β-Si3N4 (P63/m, hexagonal), Ti-vacancy pair (Ti_Si–V_N), charge 0, spin 1/2, on the N site with 3 Si at a mean 1.73 Å, about Cs symmetry, nucleus: N with 2 Si at 1.71 Å and 1 Ti at 2.00 Å, 2.0 Å from the atom with the most spin by DD-PBE0 on HSE06 geometries → isotropic ¹⁴N hfcc -0.92 MHz, dipolar hyperfine coupling T of ¹⁴N (A∥ = A_iso + 2T) 2.66 MHz, ¹⁴N quadrupole coupling constant e²qQ/h -1.74 MHz, net unpaired spin inside the atomic Voronoi polyhedron 0.053 electrons